crystal; symmetry; theory; theoretical band gap [eV]
PtPd2Se6; C2/m; r²SCAN+rVV10; 0.0